Simulation summary

Q: What does r2SCAN+rVV10 give for a 5-atom Sb cluster on Ru(0001) (lowest heaped or upright form) (remark: the program warned about an electronic state)?
A: The shortest Sb-Sb distance in the cluster is 2.97 angstrom, the nearest-neighbor distance to a surface Ru atom is 2.58 angstrom, the Bader charge transfer from the cluster to the support (positive when the cluster loses electrons) is 0.72 e, the cluster net spin magnetic moment from Hirshfeld analysis is 0.0 Bohr magnetons and the E_adh, frozen free-cluster reference (positive = bound) is 12.23 eV.

Task: estimate the r2SCAN+rVV10 result for Sb_3/h-BN monolayer (most favorable stacked or standing-up configuration).
Answer: shortest Sb-Sb distance in the cluster 2.70 angstrom, nearest-neighbor distance to a surface N atom 3.66 angstrom, Bader charge transfer from the cluster to the support (positive when the cluster loses electrons) 0.03 e, cluster net spin magnetic moment from Hirshfeld analysis 0.9 Bohr magnetons and E_adh, frozen free-cluster reference (positive = bound) 0.35 eV

Task: estimate the r2SCAN+rVV10 result for Sb_3/graphene (energetically best arrangement flat on the substrate).
Answer: shortest Sb-Sb distance in the cluster 2.70 angstrom, nearest-neighbor distance to a surface C atom 3.55 angstrom, Bader charge transfer from the cluster to the support (positive when the cluster loses electrons) 0.04 e, cluster net spin magnetic moment from Hirshfeld analysis 0.9 Bohr magnetons and E_adh, frozen free-cluster reference (positive = bound) 0.49 eV

Q: What does PBEsol give for a supported cluster of 4 antimony atoms on bare β-Mo2N(001) (most favorable stacked or standing-up configuration)?
A: The shortest Sb-Sb distance in the cluster is 2.63 angstrom, the nearest-neighbor distance to a surface Mo atom is 2.78 angstrom, the Bader charge transfer from the cluster to the support (positive when the cluster loses electrons) is -0.63 e, the cluster net spin magnetic moment from Hirshfeld analysis is 0.0 Bohr magnetons and the E_adh, frozen free-cluster reference (positive = bound) is 7.83 eV.

Task: estimate the PBEsol result for Sb 5-atom cluster on the bare (001) face of tetragonal W2N (β-Mo2N-type) (most favorable stacked or standing-up configuration) (remark: the surface is metastable, as it has a lower form).
Answer: shortest Sb-Sb distance in the cluster 2.85 angstrom, nearest-neighbor distance to a surface N atom 2.51 angstrom, Bader charge transfer from the cluster to the support (positive when the cluster loses electrons) -0.50 e, cluster net spin magnetic moment from Hirshfeld analysis 0.0 Bohr magnetons and E_adh, frozen free-cluster reference (positive = bound) 10.71 eV

Task: estimate the r2SCAN+rVV10 result for Sb_2 on NH-terminated TiN(111), NH filling every site of the next N layer (energetically best arrangement flat on the substrate) (remark: an idealized termination).
Answer: shortest Sb-Sb distance in the cluster 2.52 angstrom, nearest-neighbor distance to a surface H atom 2.76 angstrom, Bader charge transfer from the cluster to the support (positive when the cluster loses electrons) -0.23 e, cluster net spin magnetic moment from Hirshfeld analysis 0.2 Bohr magnetons and E_adh, frozen free-cluster reference (positive = bound) 0.64 eV

Task: estimate the r2SCAN+rVV10 result for 5-atom Sb nucleus on a Mo(110) substrate (most favorable stacked or standing-up configuration).
Answer: shortest Sb-Sb distance in the cluster 2.68 angstrom, nearest-neighbor distance to a surface Mo atom 2.60 angstrom, Bader charge transfer from the cluster to the support (positive when the cluster loses electrons) -0.92 e, cluster net spin magnetic moment from Hirshfeld analysis 0.0 Bohr magnetons and E_adh, frozen free-cluster reference (positive = bound) 9.56 eV

Task: estimate the r2SCAN+rVV10 result for 6-atom Sb nucleus on a Ta(110) substrate (energetically best arrangement flat on the substrate).
Answer: shortest Sb-Sb distance in the cluster 3.07 angstrom, nearest-neighbor distance to a surface Ta atom 2.74 angstrom, Bader charge transfer from the cluster to the support (positive when the cluster loses electrons) -2.99 e, cluster net spin magnetic moment from Hirshfeld analysis 0.0 Bohr magnetons and E_adh, frozen free-cluster reference (positive = bound) 21.83 eV

Task: estimate the r2SCAN+rVV10 result for a 3-atom antimony nucleus on the clean AlN(10-10) surface (most favorable stacked or standing-up configuration).
Answer: shortest Sb-Sb distance in the cluster 2.71 angstrom, nearest-neighbor distance to a surface N atom 2.10 angstrom, Bader charge transfer from the cluster to the support (positive when the cluster loses electrons) -0.21 e, cluster net spin magnetic moment from Hirshfeld analysis 0.7 Bohr magnetons and E_adh, frozen free-cluster reference (positive = bound) 3.77 eV

Q: What does r2SCAN+rVV10 give for a 2-atom Sb cluster on a free monolayer of MoS2, with one top S in 16 missing (lowest heaped or upright form)?
A: The shortest Sb-Sb distance in the cluster is 2.69 angstrom, the nearest-neighbor distance to a surface Mo atom is 2.69 angstrom, the Bader charge transfer from the cluster to the support (positive when the cluster loses electrons) is 0.22 e, the cluster net spin magnetic moment from Hirshfeld analysis is 1.7 Bohr magnetons and the E_adh, frozen free-cluster reference (positive = bound) is 2.21 eV.

Task: estimate the PBEsol result for a 5-atom Sb cluster on bare cubic TaN(100), distorted (lowest heaped or upright form) (remark: a soft, vacancy-free slab, unlike the real crystal).
Answer: shortest Sb-Sb distance in the cluster 2.81 angstrom, nearest-neighbor distance to a surface N atom 2.76 angstrom, Bader charge transfer from the cluster to the support (positive when the cluster loses electrons) -0.94 e, cluster net spin magnetic moment from Hirshfeld analysis 0.0 Bohr magnetons and E_adh, frozen free-cluster reference (positive = bound) 7.32 eV